Ga-Zn-O in the amorphous phase (Ga:Zn at. ratio 1:2), O atom (bonded to 1 Ga and 2 Zn at 1.88 to 1.91 Å), quenched structure 5, no defects / LAK on r2SCAN geometries (remark: such values missed their lab check; a learned potential made the glass) / C_Q (e²qQ/h) of ¹⁷O: 4.67 MHz
In-Ga-O in the amorphous phase (In:Ga at. ratio 1:5), O atom (bonded to 1 In and 2 Ga at 1.86 to 2.11 Å) (the higher in coupling of 2 such), quenched structure 4, no defects / r2SCAN with semicore states (remark: such values missed their lab check; a learned potential made the glass) / C_Q (e²qQ/h) of ¹⁷O: 4.89 MHz
InGaZnO4 (amorphous, quench rate = 3 K/ps), O atom (bonded to 1 In and 3 Zn; 2.09 Å from the defect) at interstitial H (charge -1; as a hydroxyl; nearest metals Zn at 2.5 Å, In at 2.5 Å, Zn at 2.5 Å, In at 2.6 Å and Zn at 2.6 Å) / HSE06 on r2SCAN geometries (remark: such values missed their lab check; a learned potential made the glass; it may ionize in a larger cell; metals trap two of the electrons, and in HSE06 such forms are almost never as stable as charge +1; includes a lasting rearrangement of the glass) / C_Q (e²qQ/h) of ¹⁷O: 2.38 MHz
amorphous In2O3, O atom (bonded to 3 In at 2.08 to 2.15 Å), defect-free, quenched sample 6 / LAK on r2SCAN geometries (remark: such values missed their lab check; a learned potential made the glass) / C_Q (e²qQ/h) of ¹⁷O: 3.47 MHz
amorphous In-Ga-Zn oxide (In:Ga:Zn = 3:1:1), O atom (bonded to 2 In and 2 Zn at 2.05 to 2.17 Å), defect-free, quenched sample 7 / LAK on r2SCAN geometries (remark: such values missed their lab check; a learned potential made the glass) / C_Q (e²qQ/h) of ¹⁷O: 2.07 MHz
amorphous 1:2:1 indium-gallium-zinc oxide, O atom (bonded to 2 Ga and 1 Zn; to 2 Ga and 2 Zn without the defect; 2.82 Å from the defect) at an O vacancy (charge +2; the missing O was bonded to 2 Ga and 1 Zn; nearest metals Ga at 2.5 Å, Zn at 2.7 Å, Ga at 2.7 Å, Ga at 2.9 Å and Ga at 3.1 Å) / r2SCAN meta-GGA (remark: such values missed their lab check; a learned potential made the glass) / C_Q (e²qQ/h) of ¹⁷O: 2.02 MHz / quadrupolar asymmetry: 0.55
amorphous Ga-Zn oxide (Ga:Zn = 1:5), O atom (bonded to 1 Ga and 3 Zn at 1.89 to 2.09 Å), defect-free, quenched sample 4 / LAK on r2SCAN geometries (remark: such values missed their lab check; a learned potential made the glass) / C_Q (e²qQ/h) of ¹⁷O: -0.83 MHz
In-Ga-O in the amorphous phase (In:Ga at. ratio 2:1), O atom (bonded to 2 In and 1 Ga; 3.20 Å from the defect) at interstitial H (charge -1; as H on metal; nearest metals In at 1.9 Å, In at 2.0 Å, In at 2.3 Å, Ga at 3.2 Å and In at 3.3 Å) / r2SCAN meta-GGA (remark: such values missed their lab check; a learned potential made the glass; usually not the lowest form at this charge) / C_Q (e²qQ/h) of ¹⁷O: 5.65 MHz / quadrupolar asymmetry: 0.32
In-Zn-O in the amorphous phase (In:Zn at. ratio 1:5), O atom (bonded to 4 Zn; 3.37 Å from the defect) at an O vacancy (charge 0; the missing O was bonded to 4 Zn; nearest metals Zn at 1.7 Å, Zn at 1.7 Å, Zn at 1.8 Å, Zn at 2.4 Å and Zn at 3.2 Å) / r2SCAN meta-GGA (remark: such values missed their lab check; a learned potential made the glass) / C_Q (e²qQ/h) of ¹⁷O: -2.34 MHz / quadrupolar asymmetry: 0.77
amorphous In-Ga-Zn oxide (In:Ga:Zn = 2:1:1), O atom (bonded to 1 In, 1 Ga and 1 Zn; 2.80 Å from the defect) at an O vacancy holding one H (charge +1; as H on metal; the missing O was bonded to 1 In and 2 Ga; nearest metals Ga at 1.7 Å, Ga at 2.2 Å, In at 2.3 Å, In at 3.0 Å and Zn at 3.4 Å) / r2SCAN meta-GGA (remark: such values missed their lab check; a learned potential made the glass) / C_Q (e²qQ/h) of ¹⁷O: 4.65 MHz / quadrupolar asymmetry: 0.65
In-Ga-O in the amorphous phase (In:Ga at. ratio 3:1), O atom (bonded to 3 In and 1 Ga; 3.71 Å from the defect) (the higher in coupling of 2 such) at interstitial H (charge -1; as a hydroxyl; nearest metals Ga at 2.3 Å, In at 2.6 Å, In at 2.8 Å, Ga at 3.0 Å and In at 3.3 Å) / LAK on r2SCAN geometries (remark: such values missed their lab check; a learned potential made the glass; the structure isn't a minimum in HSE06; it may ionize in a larger cell; metals trap two of the electrons, and in HSE06 such forms are almost never as stable as charge +1; includes a lasting rearrangement of the glass) / C_Q (e²qQ/h) of ¹⁷O: 3.11 MHz
amorphous 4:1:1 indium-gallium-zinc oxide, O atom (bonded to 3 In and 1 Zn at 1.94 to 2.43 Å), quenched structure 6, no defects / r2SCAN with semicore states (remark: such values missed their lab check; a learned potential made the glass) / C_Q (e²qQ/h) of ¹⁷O: 5.17 MHz